Computed values

gas-phase dissociative electron attachment e⁻ + Y(iPr-fmd)2 → Y(iPr-fmd) + iPr-fmd⁻, iPr-fmd: N,N'-diisopropylformamidinato
functional: ωB97M-V//ωB97X-D3(BJ)
remark: not checked against measurements
thermochemical reaction threshold ΔE(0 K): 2.66 eV

reaction RuCl2(CO)3(g) + O3(g) → Ru(s) + 3 CO2(g) + Cl2(g)
functional: RPBE//rev-vdW-DF2
remark: this method missed its lab check, putting depositions too far uphill
electronic contribution to the reaction energy: -6.79 eV
reaction Gibbs energy at 200 °C with all gaseous species at partial pressures of 1 bar: -7.71 eV
reaction Gibbs energy at 300 °C with all gaseous species at partial pressures of 1 bar: -7.91 eV
reaction Gibbs energy at 400 °C with all gaseous species at partial pressures of 1 bar: -8.11 eV

TiC (titanium monocarbide) (Fm-3m), Cu solute, rich limits set by the pure elements or spontaneous vacancies, ignoring other compounds
functional: r²SCAN
remark: this method missed its lab check; this route is in doubt
Q (V_Ti mechanism, equilibrium, Ti-rich, from the most stable site): 10.04 eV
equilibrium activation energy for diffusion by the Ti vacancy mechanism, relative to its most stable site (C-rich limit): 7.65 eV

HfZrO4 (HZO) (Pc), substitutional tungsten impurity at the hafnium site, net spin 0 μB at charge +2 and 1 μB at charge +1
functional: DD-r2SCAN
remark: such values missed their lab check
Franck–Condon energy E_FC in final charge state +2, from the ground-state geometry of initial charge state +1: 1.00 eV
Huang–Rhys factor in charge state +2, starting from the geometry of charge state +1: 20
effective vibrational energy ħΩ of the charge +2 state along the +2/+1 configuration coordinate: 42 meV
Franck–Condon energy E_FC in final charge state +1, from the ground-state geometry of initial charge state +2: 1.00 eV
Huang–Rhys factor in charge state +1, starting from the geometry of charge state +2: 21
effective vibrational energy ħΩ of the charge +1 state along the +2/+1 configuration coordinate: 41 meV